{"compound": "the reaction cyclo[CH2CH2CH2CH2CH2]* → cyclo[CH2CH2CH2CH2CH]* + H* on Si-terminated NiSi2(111)", "method": "rev-vdW-DF2", "remark": "this method missed its lab check", "activation energy from the adsorbed reactant [eV]": 1.41, "E_TS − E(gas-phase reactant) [eV]": 1.01}
{"compound": "reaction Ru(Me-amd)(CO)* → Ru(Me-amd)* + CO* on Ru(10-15)", "system": "Me-amd: N,N'-dimethylacetamidinate", "method": "r2SCAN+rVV10//rev-vdW-DF2", "remark": "the same calculation in rev-vdW-DF2 missed its lab check", "activation energy from the adsorbed reactant [eV]": 0.21}
{"compound": "H elimination from cyclo[CH2CH2CH2CHCHCH]* on Ir(211) to give chd* + H*", "system": "chd: 1,3-cyclohexadiene", "method": "rev-vdW-DF2", "remark": "this method missed its lab check", "activation energy from the adsorbed reactant [eV]": 0.37}
{"compound": "elementary step CH3O* → CH3* + O* on the Si-terminated (011) surface of IrSi (axes b < a < c)", "method": "r2SCAN+rVV10//rev-vdW-DF2", "remark": "the same calculation in rev-vdW-DF2 missed its lab check", "activation energy from the adsorbed reactant [eV]": 2.34}
{"compound": "*WO2Cl → *WOCl + *O over W(110)", "method": "rev-vdW-DF2", "remark": "this method missed its lab check", "activation energy from the adsorbed reactant [eV]": 0.15}
{"compound": "*SiHCl3 → *SiCl3 + *H over Mo(110)", "method": "optB88-vdW//rev-vdW-DF2", "remark": "the same calculation in rev-vdW-DF2 missed its lab check; it probably has a faster way to split; the saddle is mainly another motion than the bond's breaking", "activation energy from the adsorbed reactant [eV]": 0.12, "E_TS − E(gas-phase reactant) [eV]": -0.54}
{"compound": "the reaction IrF3* → IrF2* + F* on Al/Ir-terminated IrAl(110)", "method": "optB88-vdW//rev-vdW-DF2", "remark": "the same calculation in rev-vdW-DF2 missed its lab check; further bonds break past the saddle", "activation energy from the adsorbed reactant [eV]": 0.51}
{"compound": "*CH3CHCH2 → *CH2CHCH2 + *H over Ni(111)", "method": "rev-vdW-DF2", "remark": "this method missed its lab check", "activation energy from the adsorbed reactant [eV]": 0.47, "E_TS − E(gas-phase reactant) [eV]": -0.64}
{"compound": "the reaction SiCl3OC(CH3)(CHC(CH3)(O))* → acac* + SiCl3* on Si-terminated PtSi(011) (axes b < a < c)", "system": "acac: acetylacetonate", "method": "optB88-vdW//rev-vdW-DF2", "remark": "the same calculation in rev-vdW-DF2 missed its lab check; a lower, chelated state may have been missed; only an estimate, as no saddle converged", "activation energy from the adsorbed reactant [eV]": 1.33}
{"compound": "*N2H4 → *NH2NH + *H over Cu(111)", "method": "RPBE//rev-vdW-DF2", "activation energy from the adsorbed reactant [eV]": 1.52, "E_TS − E(gas-phase reactant) [eV]": 1.32}
{"compound": "Cl–H bond cleavage in adsorbed HCl, leaving Cl* and H*, on RhAl(110) with mixed Al/Rh termination", "method": "optB88-vdW//rev-vdW-DF2", "remark": "the same calculation in rev-vdW-DF2 missed its lab check", "activation energy from the adsorbed reactant [eV]": 0.12, "E_TS − E(gas-phase reactant) [eV]": -0.17}
{"compound": "the reaction (Cp)* → cyclo[CCHCHCHCH]* + H* on Al/Ni-terminated NiAl(110)", "method": "r2SCAN+rVV10//rev-vdW-DF2", "remark": "the same calculation in rev-vdW-DF2 missed its lab check; the barrier may be too low, as DFT didn't follow the whole path", "activation energy from the adsorbed reactant [eV]": 1.13}